Relaxed structures from a DFT study of these cases:
- MoCl5 adsorbed on a full inhibitor layer of benzoic acid (bound by PhCOOH + OH* → C7H5O2* + H2O; 4.5 per nm²) on amorphous Al2O3 with 7.2 OH per nm²
- the reaction [C7H5O2]* + MoCl5 → Cl* + [C7H5O2]MoCl4* at a full inhibitor layer of benzoic acid (bound by PhCOOH + OH* → C7H5O2* + H2O; 4.5 per nm²) on amorphous Al2O3 with 7.2 OH per nm²
- the reaction MoCl5 → MoCl4* + Cl* at a full inhibitor layer of benzoic acid (bound by PhCOOH + OH* → C7H5O2* + H2O; 4.5 per nm²) on amorphous Al2O3 with 7.2 OH per nm²
- the reaction O-H* + MoCl5 → O-MoCl4* + HCl at a full inhibitor layer of benzoic acid (bound by PhCOOH + OH* → C7H5O2* + H2O; 4.5 per nm²) on amorphous Al2O3 with 7.2 OH per nm²
- MoCl5 adsorbed on a full inhibitor layer of benzoic acid (bound by PhCOOH + OH* → C7H5O2* + H2O; 4.5 per nm²), less one molecule per cell, on amorphous Al2O3 with 7.2 OH per nm²
- the reaction O-H* + MoCl5 → O-MoCl4* + HCl at a full inhibitor layer of benzoic acid (bound by PhCOOH + OH* → C7H5O2* + H2O; 4.5 per nm²), less one molecule per cell, on amorphous Al2O3 with 7.2 OH per nm²
- the reaction MoCl5 → MoCl4* + Cl* at a full inhibitor layer of benzoic acid (bound by PhCOOH + OH* → C7H5O2* + H2O; 4.5 per nm²), less one molecule per cell, on amorphous Al2O3 with 7.2 OH per nm²
- the reaction [C7H5O2]* + MoCl5 → Cl* + [C7H5O2]MoCl4* at a full inhibitor layer of benzoic acid (bound by PhCOOH + OH* → C7H5O2* + H2O; 4.5 per nm²), less one molecule per cell, on amorphous Al2O3 with 7.2 OH per nm²

They can include metastable forms and reference structures, such as a clean host or a free molecule. Learned potentials proposed many of the starting structures, and made any amorphous part.

A slab (Al36C35Cl5H34MoO66, net moment 1 μB), relaxed in r2SCAN+rVV10 with the first 52 atoms held:
177
Lattice="10.3634 0 0 -0.0736 10.699 0 0 0 32.5" pbc="T T F"
H 0.559 4.656 6
H 9.607 0.713 6.199
H 5.632 10.403 6.731
O 0.467 5.129 6.829
O 9.748 10.666 6.761
H 9.216 6.821 7.071
O 5.081 10.394 7.52
H 5.85 3.325 7.611
H 1.074 0.032 7.696
O 8.667 6.339 7.703
O 9.895 2.857 7.856
O 7.309 9.059 7.923
O 7.394 1.112 8.008
O 5.21 2.731 8.013
O 2.407 3.369 8.13
Al 9.449 4.684 8.081
Al 1.776 5.05 8.104
O 2.843 6.349 8.106
Al 8.641 10.293 8.097
O 1.708 0.529 8.281
Al 1.059 2.227 8.485
Al 5.694 1.061 8.626
O 7.882 4.029 8.639
O 9.609 8.793 8.656
Al 8.473 2.212 8.85
Al 5.698 9.097 8.78
Al 8.071 7.672 8.858
O 3.776 9.044 9.201
Al 3.864 3.176 9.336
O 0.419 4.942 9.326
O 9.387 0.712 9.424
Al 3.141 7.388 9.432
O 4.031 1.361 9.509
O 6.329 7.542 9.528
Al 2.936 10.63 9.5
O 5.972 10.427 9.972
Al 6.879 4.149 10.114
O 0.801 2.328 10.245
O 5.134 4.168 10.174
Al 10.305 8.272 10.16
O 1.593 7.613 10.329
O 9.011 7.104 10.36
O 7.605 2.534 10.503
O 2.728 4.054 10.619
Al 0.226 0.58 10.739
O 4.096 6.629 10.674
Al 0.954 4.024 10.781
O 1.936 10.629 10.955
O 7.274 5.504 11.122
Al 5.875 6.843 11.183
O 9.971 9.604 11.252
Al 4.009 4.947 11.604
Al 5.949 10.13 11.638
Al 8.878 5.947 11.709
O 10.044 4.573 11.935
Al 8.096 1.795 12.085
Al 1.98 7.292 12.056
O 6.415 8.423 12.128
O 9.795 1.264 12.26
O 2.414 5.642 12.492
O 4.438 10.515 12.468
O 6.953 0.548 12.578
O 4.549 3.557 12.709
O 5.177 6.027 12.702
O 0.261 7.514 12.683
Al 2.583 10.414 12.681
Al 10.083 9.229 12.916
O 2.746 8.556 12.984
O 2.327 1.482 13.161
O 7.734 3.116 13.177
O 8.652 6.031 13.525
O 0.924 10.242 13.575
Al 3.54 2.548 13.706
Al 6.072 3.291 13.679
Al 0.492 1.223 13.847
Al 9.63 4.363 13.782
Al 7.031 8.388 13.796
Al 5.302 0.183 14.05
O 8.758 8.849 14.032
Al 2.247 5.418 14.223
O 0.159 2.903 14.316
O 5.085 1.887 14.436
Al 10.033 7.033 14.38
O 0.563 5.508 14.525
Al 5.111 6.105 14.548
H 1.663 3.366 14.749
O 2.61 3.735 14.701
O 3.393 6.653 14.732
O 6.494 9.832 14.737
O 6.091 4.619 14.772
O 6.565 7.091 14.831
Al 2.773 8.379 14.834
O 3.607 10.142 14.778
O 9.229 0.851 15.024
O 0.977 8.082 15.165
O 8.734 4.222 15.377
Al 7.556 5.549 15.36
Al 8.116 10.214 15.485
H 3.17 10.675 15.468
O 1.611 1.157 15.72
Al 9.272 2.555 15.707
O 9.015 6.874 15.945
H 0.853 8.511 16.07
O 4.847 5.901 16.57
H 3.98 2.084 16.738
O 3.147 8.511 16.651
O 8.703 8.938 16.732
C 1.3 1.721 16.799
C 8.955 7.728 16.921
O 7.382 0.236 17.026
O 0.205 2.356 16.991
O 7.978 2.372 17.013
O 6.989 5.577 17.122
C 5.74 5.637 17.404
H 10.083 5.382 17.547
O 1.17 9.086 17.517
C 7.683 1.309 17.625
C 2.38 8.81 17.639
C 3.593 1.921 17.739
C 2.231 1.711 17.943
H 4.98 8.422 18.246
C 9.246 7.23 18.267
H 3.256 5.568 18.38
C 9.863 5.984 18.422
H 5.481 2.254 18.687
C 4.441 2.001 18.833
C 5.346 5.393 18.812
C 3.006 8.779 18.989
C 7.718 1.332 19.102
H 8.853 3.144 19.145
C 4.373 8.546 19.136
C 1.729 1.55 19.233
C 3.992 5.399 19.158
H 8.489 8.986 19.233
H 6.483 10.25 19.332
H 0.666 1.39 19.375
C 8.945 8.015 19.38
H 7.358 5.187 19.509
C 8.387 2.375 19.746
C 10.191 5.541 19.694
C 7.104 0.328 19.848
H 0.331 4.587 19.817
C 6.314 5.187 19.793
H 1.145 9.107 19.983
C 3.953 1.791 20.117
C 2.203 8.924 20.12
C 2.598 1.553 20.311
C 4.927 8.445 20.406
C 3.614 5.207 20.475
H 5.983 8.22 20.517
H 2.564 5.224 20.742
C 9.238 7.545 20.651
C 9.87 6.314 20.808
H 4.624 1.83 20.967
C 8.447 2.404 21.131
C 5.93 4.993 21.113
C 7.145 0.373 21.232
H 2.224 1.368 21.309
C 2.759 8.824 21.387
C 4.582 5.006 21.455
H 8.992 8.147 21.518
C 4.123 8.584 21.53
H 8.97 3.209 21.638
H 10.12 5.957 21.802
H 6.557 10.315 21.812
C 7.814 1.412 21.875
H 6.682 4.831 21.877
H 2.134 8.927 22.266
H 4.284 4.854 22.486
H 4.553 8.49 22.521
H 7.838 1.455 22.957
Cl 1.582 3.712 23.08
Cl 0.259 0.131 23.409
Cl 3.306 1.117 23.877
Mo 1.183 1.919 24.377
Cl 9.44 2.792 24.835
Cl 1.709 2.017 26.542

A slab (Al36C35Cl5H34MoO66, net moment 1 μB), relaxed in r2SCAN+rVV10 with the first 52 atoms held:
177
Lattice="10.3634 0 0 -0.0736 10.699 0 0 0 32.5" pbc="T T F"
H 0.559 4.656 6
H 9.607 0.713 6.199
H 5.632 10.403 6.731
O 0.467 5.129 6.829
O 9.748 10.666 6.761
H 9.216 6.821 7.071
O 5.081 10.394 7.52
H 5.85 3.325 7.611
H 1.074 0.032 7.696
O 8.667 6.339 7.703
O 9.895 2.857 7.856
O 7.309 9.059 7.923
O 7.394 1.112 8.008
O 5.21 2.731 8.013
O 2.407 3.369 8.13
Al 9.449 4.684 8.081
Al 1.776 5.05 8.104
O 2.843 6.349 8.106
Al 8.641 10.293 8.097
O 1.708 0.529 8.281
Al 1.059 2.227 8.485
Al 5.694 1.061 8.626
O 7.882 4.029 8.639
O 9.609 8.793 8.656
Al 8.473 2.212 8.85
Al 5.698 9.097 8.78
Al 8.071 7.672 8.858
O 3.776 9.044 9.201
Al 3.864 3.176 9.336
O 0.419 4.942 9.326
O 9.387 0.712 9.424
Al 3.141 7.388 9.432
O 4.031 1.361 9.509
O 6.329 7.542 9.528
Al 2.936 10.63 9.5
O 5.972 10.427 9.972
Al 6.879 4.149 10.114
O 0.801 2.328 10.245
O 5.134 4.168 10.174
Al 10.305 8.272 10.16
O 1.593 7.613 10.329
O 9.011 7.104 10.36
O 7.605 2.534 10.503
O 2.728 4.054 10.619
Al 0.226 0.58 10.739
O 4.096 6.629 10.674
Al 0.954 4.024 10.781
O 1.936 10.629 10.955
O 7.274 5.504 11.122
Al 5.875 6.843 11.183
O 9.971 9.604 11.252
Al 4.009 4.947 11.604
Al 5.946 10.134 11.639
Al 8.879 5.947 11.71
O 10.044 4.573 11.936
Al 8.099 1.793 12.083
Al 1.977 7.294 12.057
O 6.409 8.423 12.126
O 9.797 1.265 12.26
O 2.415 5.643 12.492
O 4.436 10.518 12.472
O 6.958 0.547 12.574
O 4.549 3.557 12.71
O 5.174 6.028 12.701
O 0.258 7.515 12.682
Al 2.581 10.416 12.683
Al 10.079 9.232 12.917
O 2.745 8.558 12.984
O 2.325 1.482 13.173
O 7.739 3.114 13.176
O 8.651 6.028 13.525
O 0.922 10.242 13.578
Al 3.541 2.549 13.712
Al 6.075 3.286 13.678
Al 0.488 1.223 13.848
Al 9.632 4.358 13.783
Al 7.027 8.394 13.794
O 8.752 8.857 14.028
Al 5.293 0.182 14.058
Al 2.248 5.417 14.223
O 0.162 2.9 14.323
O 5.086 1.888 14.44
Al 10.037 7.031 14.377
O 0.564 5.505 14.523
Al 5.111 6.105 14.553
O 2.614 3.737 14.708
O 3.393 6.655 14.728
O 6.489 9.834 14.735
H 1.669 3.365 14.763
O 6.1 4.623 14.757
O 6.561 7.096 14.826
Al 2.772 8.38 14.835
O 3.599 10.147 14.78
O 9.23 0.85 15.028
O 0.979 8.079 15.164
Al 7.563 5.555 15.347
O 8.737 4.223 15.376
Al 8.112 10.215 15.485
H 3.16 10.675 15.473
Al 9.269 2.556 15.712
O 1.614 1.154 15.76
O 9.007 6.883 15.926
H 0.862 8.481 16.085
O 4.844 5.882 16.555
O 3.157 8.51 16.647
O 8.699 8.94 16.733
C 1.28 1.704 16.838
H 3.967 2.006 16.87
C 8.95 7.729 16.911
O 7.368 0.233 17.023
O 0.188 2.354 17.008
O 7.95 2.371 16.991
O 6.988 5.573 17.107
C 5.739 5.615 17.389
H 10.118 5.398 17.48
O 1.169 9.01 17.533
C 7.666 1.311 17.614
C 2.387 8.762 17.647
C 3.547 1.838 17.857
C 2.174 1.66 18.014
C 9.234 7.205 18.245
H 5.004 8.463 18.247
H 3.252 5.531 18.355
C 9.868 5.965 18.37
C 5.341 5.345 18.789
H 5.413 2.102 18.87
C 4.362 1.879 18.978
C 3.013 8.706 18.994
C 7.729 1.339 19.09
H 8.831 3.169 19.091
C 3.986 5.349 19.131
C 4.389 8.525 19.138
H 8.432 8.92 19.248
C 1.629 1.495 19.288
H 0.559 1.36 19.393
C 8.895 7.95 19.375
H 6.531 10.238 19.366
H 7.351 5.129 19.487
C 10.168 5.48 19.633
C 8.409 2.389 19.709
H 0.319 4.53 19.737
C 6.306 5.124 19.769
C 7.166 0.321 19.859
H 1.135 8.908 19.989
C 2.2 8.767 20.125
C 3.829 1.669 20.243
C 2.461 1.466 20.396
C 3.606 5.145 20.446
C 4.941 8.39 20.404
H 6.003 8.201 20.513
C 9.155 7.436 20.635
H 2.557 5.169 20.714
C 9.794 6.206 20.761
H 4.481 1.678 21.109
C 8.546 2.407 21.089
C 5.921 4.914 21.087
C 7.284 0.354 21.24
H 2.043 1.286 21.38
C 4.571 4.93 21.425
C 2.754 8.63 21.389
H 8.876 7.995 21.52
C 4.125 8.437 21.529
H 9.082 3.215 21.574
H 9.997 5.809 21.747
H 6.745 10.278 21.838
C 7.982 1.392 21.855
H 6.672 4.745 21.85
H 2.119 8.658 22.268
H 4.269 4.78 22.456
H 4.553 8.3 22.516
H 8.078 1.419 22.935
Cl 1.433 3.802 23.009
Cl 0.144 7.272 24.238
Cl 8.944 4.487 24.253
Mo 0.773 5.157 24.682
Cl 2.955 5.906 24.874
Cl 0.709 4.405 26.767

A slab (Al36C35Cl5H34MoO66, net moment 1 μB), relaxed in r2SCAN+rVV10 with the first 52 atoms held:
177
Lattice="10.3634 0 0 -0.0736 10.699 0 0 0 32.5" pbc="T T F"
H 0.559 4.656 6
H 9.607 0.713 6.199
H 5.632 10.403 6.731
O 0.467 5.129 6.829
O 9.748 10.666 6.761
H 9.216 6.821 7.071
O 5.081 10.394 7.52
H 5.85 3.325 7.611
H 1.074 0.032 7.696
O 8.667 6.339 7.703
O 9.895 2.857 7.856
O 7.309 9.059 7.923
O 7.394 1.112 8.008
O 5.21 2.731 8.013
O 2.407 3.369 8.13
Al 9.449 4.684 8.081
Al 1.776 5.05 8.104
O 2.843 6.349 8.106
Al 8.641 10.293 8.097
O 1.708 0.529 8.281
Al 1.059 2.227 8.485
Al 5.694 1.061 8.626
O 7.882 4.029 8.639
O 9.609 8.793 8.656
Al 8.473 2.212 8.85
Al 5.698 9.097 8.78
Al 8.071 7.672 8.858
O 3.776 9.044 9.201
Al 3.864 3.176 9.336
O 0.419 4.942 9.326
O 9.387 0.712 9.424
Al 3.141 7.388 9.432
O 4.031 1.361 9.509
O 6.329 7.542 9.528
Al 2.936 10.63 9.5
O 5.972 10.427 9.972
Al 6.879 4.149 10.114
O 0.801 2.328 10.245
O 5.134 4.168 10.174
Al 10.305 8.272 10.16
O 1.593 7.613 10.329
O 9.011 7.104 10.36
O 7.605 2.534 10.503
O 2.728 4.054 10.619
Al 0.226 0.58 10.739
O 4.096 6.629 10.674
Al 0.954 4.024 10.781
O 1.936 10.629 10.955
O 7.274 5.504 11.122
Al 5.875 6.843 11.183
O 9.971 9.604 11.252
Al 4.009 4.947 11.604
Al 5.949 10.129 11.638
Al 8.878 5.947 11.709
O 10.044 4.574 11.936
Al 8.095 1.795 12.086
Al 1.982 7.292 12.056
O 6.417 8.423 12.13
O 9.793 1.263 12.261
O 2.416 5.642 12.494
O 4.438 10.515 12.466
O 6.949 0.549 12.581
O 4.548 3.558 12.709
O 5.18 6.026 12.7
O 0.264 7.515 12.685
Al 2.584 10.414 12.681
Al 10.084 9.23 12.916
O 2.75 8.556 12.984
O 2.327 1.482 13.16
O 7.733 3.117 13.177
O 8.655 6.033 13.524
O 0.926 10.241 13.575
Al 3.54 2.547 13.706
Al 6.071 3.294 13.68
Al 0.493 1.223 13.847
Al 9.63 4.365 13.782
Al 7.034 8.388 13.798
Al 5.311 0.186 14.044
O 8.76 8.851 14.036
Al 2.249 5.417 14.226
O 0.159 2.904 14.315
O 5.086 1.888 14.436
Al 10.037 7.033 14.38
O 0.565 5.507 14.527
Al 5.114 6.104 14.536
H 1.661 3.365 14.746
O 2.61 3.733 14.702
O 3.398 6.651 14.735
O 6.498 9.832 14.738
O 6.089 4.618 14.778
O 6.565 7.091 14.834
Al 2.779 8.379 14.833
O 3.615 10.141 14.775
O 9.231 0.851 15.028
O 0.985 8.079 15.168
O 8.734 4.222 15.377
Al 7.554 5.548 15.365
Al 8.121 10.212 15.486
H 3.187 10.669 15.474
O 1.608 1.154 15.716
Al 9.275 2.557 15.709
O 9.016 6.877 15.944
H 0.865 8.485 16.084
O 4.845 5.894 16.588
O 3.16 8.515 16.649
H 3.977 2.113 16.73
O 8.706 8.937 16.739
C 1.302 1.721 16.794
C 8.957 7.727 16.924
O 7.385 0.237 17.027
O 0.213 2.365 16.989
O 7.989 2.371 17.021
O 6.992 5.577 17.126
C 5.743 5.63 17.414
H 10.108 5.39 17.529
O 1.177 9.027 17.543
C 7.69 1.307 17.629
C 2.395 8.776 17.648
C 3.597 1.928 17.729
C 2.238 1.701 17.935
H 5.007 8.44 18.224
C 9.248 7.219 18.267
H 3.267 5.539 18.417
C 9.879 5.98 18.41
H 5.486 2.26 18.673
C 4.449 1.995 18.82
C 5.361 5.374 18.825
C 3.033 8.733 18.992
C 7.726 1.325 19.107
C 4.407 8.53 19.122
C 1.742 1.511 19.223
H 8.887 3.121 19.154
C 4.011 5.369 19.185
H 8.467 8.956 19.25
H 6.47 10.257 19.329
H 0.681 1.336 19.366
C 8.934 7.989 19.387
H 7.382 5.167 19.496
C 10.212 5.527 19.678
C 7.1 0.326 19.849
C 8.412 2.356 19.754
H 0.364 4.579 19.79
C 6.341 5.162 19.793
H 1.172 8.988 20.009
C 3.968 1.759 20.102
C 2.237 8.832 20.132
C 2.616 1.504 20.297
C 4.975 8.413 20.384
C 3.65 5.167 20.506
H 6.037 8.212 20.48
C 9.23 7.509 20.653
H 2.603 5.173 20.786
C 9.879 6.284 20.799
H 4.641 1.788 20.951
C 8.472 2.378 21.139
C 5.974 4.959 21.116
C 7.14 0.367 21.233
H 2.25 1.298 21.292
C 2.808 8.713 21.392
C 4.63 4.965 21.473
H 8.971 8.096 21.527
C 4.179 8.505 21.518
H 9.011 3.171 21.648
H 10.132 5.921 21.79
H 6.54 10.315 21.811
C 7.824 1.394 21.879
H 6.735 4.795 21.87
H 2.187 8.768 22.279
H 4.346 4.806 22.507
H 4.619 8.396 22.503
H 7.847 1.434 22.962
Cl 0.29 0.007 23.107
Cl 1.777 3.56 23.272
Cl 3.375 0.826 23.804
Mo 1.251 1.627 24.295
Cl 9.553 2.556 24.835
Cl 1.692 1.401 26.476

A slab (Al36C35H34O66), relaxed in r2SCAN+rVV10 with the first 52 atoms held:
171
Lattice="10.3634 0 0 -0.0736 10.699 0 0 0 30" pbc="T T F"
H 0.559 4.656 6
H 9.607 0.713 6.199
H 5.632 10.403 6.731
O 0.467 5.129 6.829
O 9.748 10.666 6.761
H 9.216 6.821 7.071
O 5.081 10.394 7.52
H 5.85 3.325 7.611
H 1.074 0.032 7.696
O 8.667 6.339 7.703
O 9.895 2.857 7.856
O 7.309 9.059 7.923
O 7.394 1.112 8.008
O 5.21 2.731 8.013
O 2.407 3.369 8.13
Al 9.449 4.684 8.081
Al 1.776 5.05 8.104
O 2.843 6.349 8.106
Al 8.641 10.293 8.097
O 1.708 0.529 8.281
Al 1.059 2.227 8.485
Al 5.694 1.061 8.626
O 7.882 4.029 8.639
O 9.609 8.793 8.656
Al 8.473 2.212 8.85
Al 5.698 9.097 8.78
Al 8.071 7.672 8.858
O 3.776 9.044 9.201
Al 3.864 3.176 9.336
O 0.419 4.942 9.326
O 9.387 0.712 9.424
Al 3.141 7.388 9.432
O 4.031 1.361 9.509
O 6.329 7.542 9.528
Al 2.936 10.63 9.5
O 5.972 10.427 9.972
Al 6.879 4.149 10.114
O 0.801 2.328 10.245
O 5.134 4.168 10.174
Al 10.305 8.272 10.16
O 1.593 7.613 10.329
O 9.011 7.104 10.36
O 7.605 2.534 10.503
O 2.728 4.054 10.619
Al 0.226 0.58 10.739
O 4.096 6.629 10.674
Al 0.954 4.024 10.781
O 1.936 10.629 10.955
O 7.274 5.504 11.122
Al 5.875 6.843 11.183
O 9.971 9.604 11.252
Al 4.009 4.947 11.604
Al 5.946 10.126 11.635
Al 8.876 5.941 11.704
O 10.044 4.57 11.937
Al 8.087 1.799 12.088
Al 1.995 7.29 12.051
O 6.422 8.427 12.13
O 9.786 1.263 12.261
O 2.415 5.638 12.498
O 4.436 10.52 12.461
O 6.935 0.553 12.589
O 4.54 3.554 12.716
O 5.191 6.017 12.691
O 0.275 7.518 12.686
Al 2.586 10.415 12.684
Al 10.09 9.227 12.915
O 2.754 8.556 12.985
O 2.321 1.483 13.172
O 7.725 3.117 13.184
O 8.662 6.035 13.518
O 0.925 10.243 13.581
Al 3.539 2.544 13.717
Al 6.064 3.305 13.686
Al 0.487 1.225 13.839
Al 9.632 4.371 13.784
Al 7.038 8.383 13.796
Al 5.332 0.195 14.028
O 8.766 8.852 14.036
Al 2.256 5.416 14.229
O 0.154 2.903 14.319
O 5.087 1.888 14.444
Al 10.043 7.031 14.372
O 0.57 5.506 14.533
Al 5.124 6.102 14.495
O 2.612 3.732 14.716
O 3.409 6.646 14.741
O 6.505 9.829 14.738
H 1.666 3.365 14.763
O 6.079 4.614 14.804
O 6.569 7.087 14.834
Al 2.791 8.374 14.829
O 3.626 10.139 14.769
O 9.233 0.85 15.032
O 0.994 8.075 15.168
O 8.735 4.229 15.381
Al 7.543 5.545 15.382
Al 8.127 10.205 15.479
H 3.212 10.66 15.479
Al 9.27 2.559 15.703
O 1.612 1.165 15.759
O 9.015 6.881 15.935
H 0.87 8.495 16.073
O 4.853 5.914 16.62
O 3.169 8.521 16.647
O 8.718 8.938 16.744
C 1.287 1.732 16.828
H 3.978 1.988 16.788
C 8.972 7.726 16.915
O 7.391 0.227 17.033
O 0.19 2.372 17.006
O 7.955 2.372 16.994
O 7.002 5.585 17.149
C 5.75 5.643 17.438
H 10.121 5.382 17.476
O 1.192 9.063 17.538
C 7.683 1.31 17.614
C 2.408 8.806 17.641
C 3.579 1.867 17.789
C 2.207 1.723 17.987
H 5.016 8.428 18.224
C 9.288 7.209 18.25
H 3.28 5.553 18.439
C 9.916 5.966 18.367
H 5.475 2.12 18.743
C 4.423 1.928 18.887
C 5.372 5.382 18.852
C 3.05 8.783 18.985
C 7.755 1.34 19.093
H 8.846 3.178 19.093
C 4.418 8.552 19.12
C 4.022 5.381 19.21
C 1.692 1.623 19.279
H 8.543 8.943 19.261
H 0.622 1.516 19.414
C 9.005 7.971 19.382
H 6.572 10.232 19.365
H 7.39 5.181 19.53
C 10.277 5.501 19.623
C 8.432 2.391 19.711
H 0.429 4.55 19.712
C 6.348 5.173 19.823
C 7.202 0.317 19.86
H 1.197 9.11 19.989
C 2.256 8.929 20.121
C 3.919 1.781 20.173
C 2.551 1.624 20.368
C 4.981 8.446 20.384
C 3.655 5.185 20.53
H 6.036 8.216 20.488
C 9.331 7.482 20.637
H 2.608 5.198 20.807
C 9.977 6.254 20.756
H 4.594 1.807 21.02
C 8.579 2.401 21.09
C 5.977 4.973 21.147
C 7.329 0.343 21.24
H 2.153 1.503 21.369
C 2.821 8.828 21.383
C 4.632 4.984 21.501
H 9.104 8.068 21.52
C 4.184 8.581 21.515
H 9.118 3.212 21.567
H 10.259 5.888 21.738
H 6.798 10.26 21.836
C 8.027 1.379 21.855
H 6.738 4.81 21.902
H 2.199 8.933 22.265
H 4.344 4.834 22.536
H 4.623 8.475 22.502
H 8.133 1.393 22.934

A slab (Al36C28Cl5H30MoO65, net moment 1 μB), relaxed in r2SCAN+rVV10 with the first 52 atoms held:
165
Lattice="10.3634 0 0 -0.0736 10.699 0 0 0 32.5" pbc="T T F"
H 0.559 4.656 6
H 9.607 0.713 6.199
H 5.632 10.403 6.731
O 0.467 5.129 6.829
O 9.748 10.666 6.761
H 9.216 6.821 7.071
O 5.081 10.394 7.52
H 5.85 3.325 7.611
H 1.074 0.032 7.696
O 8.667 6.339 7.703
O 9.895 2.857 7.856
O 7.309 9.059 7.923
O 7.394 1.112 8.008
O 5.21 2.731 8.013
O 2.407 3.369 8.13
Al 9.449 4.684 8.081
Al 1.776 5.05 8.104
O 2.843 6.349 8.106
Al 8.641 10.293 8.097
O 1.708 0.529 8.281
Al 1.059 2.227 8.485
Al 5.694 1.061 8.626
O 7.882 4.029 8.639
O 9.609 8.793 8.656
Al 8.473 2.212 8.85
Al 5.698 9.097 8.78
Al 8.071 7.672 8.858
O 3.776 9.044 9.201
Al 3.864 3.176 9.336
O 0.419 4.942 9.326
O 9.387 0.712 9.424
Al 3.141 7.388 9.432
O 4.031 1.361 9.509
O 6.329 7.542 9.528
Al 2.936 10.63 9.5
O 5.972 10.427 9.972
Al 6.879 4.149 10.114
O 0.801 2.328 10.245
O 5.134 4.168 10.174
Al 10.305 8.272 10.16
O 1.593 7.613 10.329
O 9.011 7.104 10.36
O 7.605 2.534 10.503
O 2.728 4.054 10.619
Al 0.226 0.58 10.739
O 4.096 6.629 10.674
Al 0.954 4.024 10.781
O 1.936 10.629 10.955
O 7.274 5.504 11.122
Al 5.875 6.843 11.183
O 9.971 9.604 11.252
Al 4.009 4.947 11.604
Al 5.927 10.11 11.641
Al 8.88 5.937 11.677
O 10.05 4.577 11.931
Al 8.052 1.812 12.117
Al 2.016 7.316 12.073
O 6.412 8.407 12.164
O 9.757 1.252 12.264
O 4.422 10.521 12.485
O 6.904 0.543 12.606
O 2.47 5.677 12.553
O 5.248 5.967 12.622
O 0.342 7.573 12.714
Al 2.572 10.426 12.69
O 4.497 3.589 12.799
Al 10.096 9.245 12.909
O 2.815 8.552 13.038
O 2.304 1.48 13.198
O 7.629 3.113 13.225
O 8.709 6.133 13.441
O 0.926 10.241 13.599
Al 3.508 2.535 13.781
Al 6.006 3.322 13.802
Al 9.611 4.471 13.8
Al 7.09 8.33 13.825
Al 0.446 1.234 13.875
Al 5.389 0.189 14.024
O 8.812 8.825 14.056
O 0.069 2.944 14.283
Al 2.266 5.426 14.284
Al 5.172 6.09 14.327
Al 10.04 7.075 14.382
O 5.066 1.869 14.482
O 0.566 5.535 14.548
O 6.557 9.796 14.738
H 1.591 3.385 14.756
O 2.548 3.722 14.754
O 3.534 6.561 14.846
O 6.551 7.041 14.873
Al 2.888 8.361 14.874
O 3.751 10.071 14.865
O 9.187 0.885 14.996
O 5.916 4.623 14.987
O 1.113 7.992 15.239
O 8.649 4.311 15.359
Al 8.156 10.214 15.494
Al 9.164 2.611 15.637
O 1.43 1.166 15.734
Al 7.394 5.514 15.712
H 3.541 10.493 15.71
O 9.034 6.929 16.007
H 1.211 7.576 16.15
O 3.351 8.412 16.697
O 8.887 9.04 16.727
C 1.171 1.842 16.758
O 7.776 2.405 16.839
O 0.098 2.516 16.946
O 7.382 0.226 17.023
C 9.066 7.813 16.951
O 7.015 5.678 17.397
C 7.483 1.382 17.522
O 1.854 6.946 17.479
C 2.91 7.592 17.594
H 2.617 10.516 17.64
H 6.148 5.383 17.679
C 2.175 1.895 17.844
H 9.619 5.311 17.773
H 5.523 8.242 17.957
C 2.889 0.742 18.17
H 1.831 3.976 18.269
C 9.354 7.375 18.318
C 2.388 3.085 18.54
C 9.611 6.027 18.585
C 3.73 7.44 18.824
C 5.072 7.82 18.848
H 7.624 3.681 18.896
C 7.315 1.555 18.98
H 9.206 9.358 19.12
C 3.8 0.769 19.214
C 9.39 8.315 19.35
H 6.9 10.17 19.336
C 7.475 2.823 19.544
H 4.256 10.565 19.492
C 3.326 3.115 19.562
C 7.109 0.442 19.796
C 4.022 1.957 19.904
C 9.861 5.623 19.887
H 2.103 6.575 19.909
C 3.146 6.866 19.955
C 5.825 7.609 19.997
H 6.881 7.854 20.005
H 3.519 4.041 20.092
H 10.056 4.578 20.101
Cl 0.264 1.185 20.336
C 9.645 7.907 20.65
H 4.749 1.984 20.705
C 7.447 2.965 20.925
C 9.871 6.559 20.918
C 3.893 6.686 21.109
C 5.236 7.052 21.128
C 7.082 0.59 21.175
H 7.581 3.946 21.367
H 9.671 8.634 21.452
C 7.261 1.85 21.74
H 6.848 10.423 21.808
H 10.073 6.236 21.934
H 3.432 6.257 21.991
H 5.829 6.897 22.023
Cl 2.063 9.798 22.017
Mo 1.155 1.161 22.356
H 7.26 1.965 22.818
Cl 0.247 3.256 22.828
Cl 3.11 1.908 23.19
Cl 10.103 0.238 23.827
